First-principles data

monoclinic GaLaSe2 [Pm]; r²SCAN+rVV10 (remark: without LO-TO splitting); maximum zone-center phonon frequency (no LO-TO splitting): 225 cm^-1
monoclinic LuNbO4 [C2/m], electron carriers; HSE06 with spin–orbit coupling; peak thermoelectric power factor per relaxation time at 300 K: 5.5 ×10¹⁰ W/(m K² s); peak thermoelectric power factor per relaxation time at 600 K: 14 ×10¹⁰ W/(m K² s); peak thermoelectric power factor per relaxation time at 900 K: 20 ×10¹⁰ W/(m K² s)
monoclinic BiGaTe [Pm]; r²SCAN; Kurtz–Perry effective second-harmonic generation coefficient d_KP: 40.1 pm/V; maximum second-order NLO coefficient d for co-polarized fundamental and SH waves: 64.6 pm/V; Miller's delta: 0.055 pm/V
monoclinic Ba2CaO6W [C2/m]; r²SCAN; pressure coefficient dω/dp of the highest optical phonon: 6.4 cm-1/GPa; Grüneisen parameter of the highest-frequency mode: 0.95; minimum Grüneisen coefficient of vibrational modes with wavenumbers of at least 50 cm-1: 0.17; K: 124 GPa
triclinic BaF12Ta2 [P1]; r²SCAN (remark: without LO-TO splitting); maximum zone-center phonon frequency (no LO-TO splitting): 715 cm^-1
GdY7O12 [I212121]; r²SCAN and HSE06; high-frequency dielectric constant ε_∞: 3.53; lattice contribution to the static dielectric constant: 9.18; refractive index: 1.88; birefringence δ: 0.000; reflectance R (hν < E_g): 0.093; electronic polarizability volume: 32.9 Å³ per formula unit
α-Hg2MoO4 [C2/c]; r²SCAN and r²SCAN+rVV10; high-frequency dielectric constant ε_∞: 6.31; lattice contribution to the static dielectric constant: 10.6; refractive index: 2.51; birefringence δ: 0.590; reflectance R (hν < E_g): 0.185; electronic polarizability volume: 17.0 Å³ per formula unit
orthorhombic La2S5Zr [Pnma]; r²SCAN; high-frequency dielectric constant ε_∞: 8.19; lattice contribution to the static dielectric constant: 12.9; refractive index: 2.86; birefringence δ: 0.109; reflectance R (hν < E_g): 0.232; electronic polarizability volume: 29.9 Å³ per formula unit
cubic AgIn5S8; HSE06 with spin–orbit coupling; intrinsic carrier density at 600 K: 8.1e+15 per cm³; intrinsic carrier density at 900 K: 3e+17 per cm³
orthorhombic Ba3CoO9Ru2 [Cmcm], at T = 600 K; r²SCAN+U; 100 × F_cubic/F_harmonic at classical thermal displacements: 25; Γ_4ph as a percentage of Γ_total for heat-carrying phonons: 15; Wigner coherence term as a percentage of total κ_L: 26
rhombohedral Cs2I6O18Sn [R-3]; r²SCAN; phonon free energy F_ph(50 K): 59 meV per atom; phonon free energy F_ph(100 K): 56 meV per atom; phonon free energy F_ph(200 K): 41 meV per atom; phonon free energy F_ph(298 K): 17 meV per atom; phonon free energy F_ph(600 K): -92 meV per atom; phonon free energy F_ph(1000 K): -292 meV per atom
orthorhombic Ba2GaInS5 [Cmc2_1], p-type carriers; r²SCAN with spin–orbit coupling; thermoelectric power (TEP) at 300 K with doping of 1e+18 per cubic centimetre: 538 μV K⁻¹; thermoelectric power (TEP) at 300 K with doping of 1e+19 per cubic centimetre: 342 μV K⁻¹; thermoelectric power (TEP) at 300 K with doping of 1e+20 per cubic centimetre: 164 μV K⁻¹; thermoelectric power (TEP) at 300 K with doping of 1e+21 per cubic centimetre: 54 μV K⁻¹
cubic Eu3F10Rb [Fm-3m]; r²SCAN (remark: without LO-TO splitting); maximum zone-center phonon frequency (no LO-TO splitting): 474 cm^-1
triclinic Ag3F14Hf2 [P-1]; r²SCAN (remark: without LO-TO splitting); maximum zone-center phonon frequency (no LO-TO splitting): 622 cm^-1
HfCl4 [P2/c]; r²SCAN+rVV10; ΔE_hull: 0.0 meV per atom; cohesive energy: 4.56 eV atom⁻¹; ρ: 3.97 g/cc; DFT+SOC formation energy: -2.166 eV atom⁻¹ [experiment: cohesive energy 4.33 eV per atom (heats of formation), density 3.9 g/cm³, formation enthalpy -237 kcal/mol (298 K)]
LiNbO3-type MnO3Sn, at T = 300 K; r²SCAN+U; 100 × F_cubic/F_harmonic at classical thermal displacements: 15; Γ_4ph as a percentage of Γ_total for heat-carrying phonons: 6; Wigner coherence term as a percentage of total κ_L: 3